rhombohedral CoAgBi₆ (R3̄) by r2SCAN → density of states within about 0.2 eV of the Fermi level 0.668 states/eV per atom, elastic constant C11 54.69 GPa, elastic constant C12 78.00 GPa, elastic constant C13 42.84 GPa, elastic constant C33 65.33 GPa, elastic constant C44 19.18 GPa
monoclinic Sc₄ZrO (C2/c), under uniaxial strain of +1.5% in the [100] direction by PBEsol → volume 19.3 Å³ per atom
orthorhombic NbNiPt (Pma2) by r2SCAN → density of states within about 0.4 eV of the Fermi level 0.906 states/eV per atom, spin polarisation near the Fermi level 4.15 %, largest spin moment on one atom 0.560 μB
AgCuAu3Sn3 (P3m1), -3% biaxial strain in the (10-10) plane by r2SCAN → density of states within about 0.2 eV of the Fermi level 0.384 states/eV per atom, mean in-plane stress, positive in tension -2.047 GPa
cubic MnFeRhGe (F4̄3m), under biaxial strain of -0.8% in the (111) plane by PET-OMat-S (machine-learned potential) → volume 12.7 Å³ per atom
orthorhombic Pd₆AuCu₂Sn₃ (Pmmm), under biaxial strain of -1.5% in the (010) plane by BEEF-vdW → density of states within about 0.4 eV of the Fermi level 0.476 states/eV per atom, energy relative to the unstrained cell 2.991 meV/atom, mean in-plane stress, positive in tension -1.754 GPa
triclinic C₂₆H₁₀N₄ (P1̄) by r2SCAN+D3(BJ) → lowest optical phonon at the zone centre (negative if imaginary) 44.16 cm⁻¹
rhombohedral KLi₂InF₆ (R3̄) by G0W0+BSE → binding energy of the lowest direct exciton 2.745 eV, energy of the lowest bright exciton 7.400 eV, refractive index at 589 nm with excitons 1.376
C8H6N2O2S4 (P-1), at 0.5 GPa by optB86b-vdW → hole mass (harmonic mean over directions) 0.826 m_e
tetragonal CoAu₄Mg₃ (I4/mmm) by SevenNet-l3i5 (machine-learned potential) → volume 17.4 Å³ per atom
trigonal Cd₆SSe₄Te (P3m1) by r2SCAN → density 6.787 g/cm³, mean distance to the nearest neighbour 2.836 Å, lattice constant a 4.038 Å, lattice constant c 19.93 Å, mean distance from the Cd site to its first shell of neighbours 2.851 Å
rhombohedral Zr₃Se₅Te (R3), under biaxial strain of -4.5% in the (0001) plane by PBEsol → density of states within about 0.2 eV of the Fermi level 0.220 states/eV per atom
monoclinic Y₂CBrCl (Cm), Cm ordering by r2SCAN+D3(BJ) (remark: doubtful) → hole mass (harmonic mean over directions) 1.162 m_e
tetragonal BaSrZr₂O₆ (P4/mmm) by rigid-ion Morse (force field) → volume 14.6 Å³ per atom
tetragonal Li₂BaNb₂O₇ (I4/mmm), constrained to the Li₂SrNb₂O₇ lattice by WC → hole mass (harmonic mean over directions) 1.387 m_e
TaSn3SSe7 (P3m1) by rVV10 → elastic constant C33 38.09 GPa, elastic constant C44 9.94 GPa, Poisson's ratio (Hill average) 0.274
Fe5Ga (P4/mmm) by BLYP (remark: doubtful: it includes the strain energy of another functional's geometry) → formation energy 0.09 eV per atom
monoclinic FrAg₂CuS₂ (C2/m) by r2SCAN → transverse speed of sound in a polycrystal 1.226 km/s, elastic Debye temperature 128.8 K
rhombohedral Ga₃Al₂P₄Sb (R3m), under biaxial strain of -1.5% in the (112̄0) plane by r2SCAN → strain normal to the (11-20) plane 0.901 %
Au2CuIn (P4/mmm) by r2SCAN → density of states within about 0.2 eV of the Fermi level 0.273 states/eV per atom, mean Fermi velocity 12.29 10⁵ m/s
orthorhombic LiAgIn₂Se₄ (Aem2) by PBEsol → energy relative to the I-4 order 35.93 meV/atom
KHCl2 (I4/mcm) by rev-vdW-DF2 → energy relative to the P21/m structure -35.18 meV/atom
monoclinic ZrPt₂Se₅Te (Cm) by r2SCAN+rVV10 (remark: doubtful) → electron effective mass 0.57 electron masses
monoclinic C₆H₇N₃OS (P2₁/c), at p = 3 GPa by DD-r2SCANH → calculated smallest direct gap 4.224 eV
Hf3ZrO8 (R-3m), at 15 GPa by PBEsol (remark: doubtful: two programs disagree under PBEsol) → electron effective mass 0.90 electron masses
rhombohedral HgInAsSe (R3m) by PET-OMat-S (machine-learned potential) → elastic constant C44 17.44 GPa, Poisson's ratio (Hill average) 0.306, longitudinal speed of sound in a polycrystal 3.283 km/s, transverse speed of sound in a polycrystal 1.737 km/s, elastic Debye temperature 185.5 K
orpiment (arsenic(III) sulfide) (P2₁/c), +2% biaxial strain in (010), no Poisson relaxation by r2SCAN0 → calculated band gap 3.67 eV; vs measured: unstrained As2S3 (monoclinic, P21/c): band gap = 2.5 eV
rhombohedral KHI₂ (R3̄m) by HSE06 → calculated smallest direct gap 4.750 eV, shear modulus (Hill average) 1.26 GPa, Young's modulus (Hill average) 3.56 GPa, elastic constant C11 7.82 GPa, elastic constant C12 5.51 GPa, elastic constant C13 6.90 GPa
tetragonal TaNi₆Cd (P4/mmm) by r2SCAN (remark: doubtful: two programs disagree under PBEsol) → refractive index at 589 nm 2.860
rhombohedral Cd₂Zn₅Te₇ (R3m), under biaxial strain of +0.5% in the (0001) plane by PBEsol → calculated band gap 0.84 eV
rhombohedral ZnSbP (R3m), constrained to the HgSbP lattice by PBEsol → mean distance to the nearest neighbour 2.725 Å, mean distance from the Zn site to its 13 nearest neighbours 3.422 Å
tetragonal MgHf₂Ni₉ (P4/mmm), under biaxial strain of +2.4% in the (001) plane by PET-OMat-S (machine-learned potential) → volume 12.8 Å³ per atom